theta-Al2O3 (C2/m), Si on Al's site next to interstitial H, charge +1, spin 1/2, on the Al site with 4 O at a mean 1.77 Å, about C1 symmetry, nucleus: O with 1 Si at 1.70 Å and 3 Al at 2.01 to 2.13 Å, 2.15 Å from the atom with the most spin / HSE (remark: this charge is never the stable one) / principal ¹⁷O hyperfine value (smallest in size): -29.7 MHz / principal ¹⁷O hyperfine value (middle in size): -29.7 MHz / principal ¹⁷O hyperfine value (largest in size): -54.0 MHz / core-polarization part of the isotropic ¹⁷O hyperfine coupling: 5.72 MHz
monoclinic ZrO2 (P21/c), Al on Zr's site next to N on O's site, charge +1, spin 1/2, on the O site with 3 Zr at a mean 2.09 Å, about C1 symmetry, nucleus: O with 3 Zr at 2.11 to 2.23 Å and 1 Al at 2.41 Å, 2.7 Å from the atom with the most spin / HSE (remark: this charge is never the stable one) / principal ¹⁷O hyperfine value (smallest in size): -2.76 MHz / principal ¹⁷O hyperfine value (middle in size): -2.99 MHz / principal ¹⁷O hyperfine value (largest in size): -14.3 MHz / core-polarization part of the isotropic ¹⁷O hyperfine coupling: 2.90 MHz
monoclinic HfO2, Ti–Zr complex (Ti_Hf–Zr_Hf), charge -1, spin 1/2, about C1 symmetry, nucleus: O with 1 Ti at 2.03 Å, 1 Zr at 2.03 Å and 1 Hf at 2.09 Å, 2.03 Å from the atom with the most spin / HSE / principal ¹⁷O hyperfine value (smallest in size): 0.96 MHz / principal ¹⁷O hyperfine value (middle in size): 5.45 MHz / principal ¹⁷O hyperfine value (largest in size): 7.05 MHz / core-polarization part of the isotropic ¹⁷O hyperfine coupling: -0.12 MHz
B1 MgO, Ga–N complex (Ga_Mg–N_O), charge +1, spin 1/2, about C2v symmetry, nucleus: O with 6 Mg at 2.10 to 2.14 Å, 2.92 Å from the atom with the most spin, mean of 2 alike / HSE / principal ¹⁷O hyperfine value (smallest in size): -3.12 MHz / principal ¹⁷O hyperfine value (middle in size): -3.13 MHz / principal ¹⁷O hyperfine value (largest in size): -28.2 MHz / core-polarization part of the isotropic ¹⁷O hyperfine coupling: 6.84 MHz
bixbyite In2O3, Ga–F complex (Ga_In–F_i), charge 0, spin 1/2, on the In site with 6 O at a mean 2.18 Å, about C1 symmetry, nucleus: O with 1 Ga at 2.12 Å and 3 In at 2.16 to 2.21 Å, 2.49 Å from the atom with the most spin / HSE / principal ¹⁷O hyperfine value (smallest in size): -6.61 MHz / principal ¹⁷O hyperfine value (middle in size): -6.70 MHz / principal ¹⁷O hyperfine value (largest in size): -58.9 MHz / core-polarization part of the isotropic ¹⁷O hyperfine coupling: 14.8 MHz
A-La2O3, Hf–vacancy complex (Hf_La–V_O), charge -3, spin 1, on the O site with 4 La at a mean 2.39 Å, about Cs symmetry, nucleus: O with 4 La at 2.35 to 2.48 Å, 5.91 Å from the atom with the most spin / HSE (remark: the ground state is unsure) / principal ¹⁷O hyperfine value (smallest in size): -3.04 MHz / principal ¹⁷O hyperfine value (middle in size): -3.07 MHz / principal ¹⁷O hyperfine value (largest in size): -3.97 MHz / core-polarization part of the isotropic ¹⁷O hyperfine coupling: 0.16 MHz
quartz (SiO2) (P3221), S–S complex (S_O–S_O), charge +1, spin 1/2, about C2 symmetry, nucleus: O with 2 Si at 1.60 to 1.62 Å, 2.89 Å from the atom with the most spin, mean of 2 alike / HSE / principal ¹⁷O hyperfine value (smallest in size): -6.01 MHz / principal ¹⁷O hyperfine value (middle in size): -6.07 MHz / principal ¹⁷O hyperfine value (largest in size): -16.8 MHz / core-polarization part of the isotropic ¹⁷O hyperfine coupling: 2.69 MHz
monoclinic Ga2O3, vanadium substitutional on Ga, charge 0, spin 1, on the Ga site with 6 O at a mean 2.00 Å, about Cs symmetry, nucleus: O with 2 Ga at 1.83 to 1.94 Å and 1 V at 1.98 Å, 1.98 Å from the atom with the most spin, mean of 2 alike / HSE / principal ¹⁷O hyperfine value (smallest in size): 1.26 MHz / principal ¹⁷O hyperfine value (middle in size): 1.57 MHz / principal ¹⁷O hyperfine value (largest in size): 4.65 MHz / core-polarization part of the isotropic ¹⁷O hyperfine coupling: 0.22 MHz
InGaZnO4 (P2/m), W substitutional on In (W_In), Ga and Zn ordered in rows, charge +2, spin 1/2, on the In site with 6 O at a mean 2.19 Å, about Ci symmetry, nucleus: O with 1 Ga at 1.97 Å and 3 In at 2.17 to 2.27 Å, 3.95 Å from the atom with the most spin, mean of 2 alike / HSE (remark: sensitive to the k-mesh) / principal ¹⁷O hyperfine value (smallest in size): -5.13 MHz / principal ¹⁷O hyperfine value (middle in size): -5.47 MHz / principal ¹⁷O hyperfine value (largest in size): -8.65 MHz / core-polarization part of the isotropic ¹⁷O hyperfine coupling: 0.65 MHz
cubic Y2O3 (Ia-3), Ca–N complex (Ca_Y–N_O), charge +1, spin 1/2, on the Y site with 6 O at a mean 2.28 Å, about C1 symmetry, nucleus: O with 1 N at 1.39 Å, 1 Ca at 2.32 Å and 2 Y at 2.44 to 2.52 Å, 1.39 Å from the atom with the most spin / HSE / principal ¹⁷O hyperfine value (smallest in size): 14.2 MHz / principal ¹⁷O hyperfine value (middle in size): 17.0 MHz / principal ¹⁷O hyperfine value (largest in size): -95.2 MHz / core-polarization part of the isotropic ¹⁷O hyperfine coupling: 29.5 MHz
hafnon (HfSiO4), B–N complex (B_Si–N_O), charge -1, spin 1/2, about Cs symmetry, nucleus: O with 1 Si at 1.62 Å and 2 Hf at 2.11 to 2.25 Å, 2.86 Å from the atom with the most spin, mean of 2 alike / HSE / principal ¹⁷O hyperfine value (smallest in size): -0.70 MHz / principal ¹⁷O hyperfine value (middle in size): -0.82 MHz / principal ¹⁷O hyperfine value (largest in size): -5.08 MHz / core-polarization part of the isotropic ¹⁷O hyperfine coupling: 0.90 MHz
wurtzite ZnO (P63mc), Rh substitutional on Zn (Rh_Zn), charge 0, spin 3/2, about C3v symmetry, nucleus: O with 3 Zn at 1.96 Å and 1 Rh at 2.14 Å, 2.14 Å from the atom with the most spin / HSE / principal ¹⁷O hyperfine value (smallest in size): -15.7 MHz / principal ¹⁷O hyperfine value (middle in size): -15.7 MHz / principal ¹⁷O hyperfine value (largest in size): -29.8 MHz / core-polarization part of the isotropic ¹⁷O hyperfine coupling: 5.44 MHz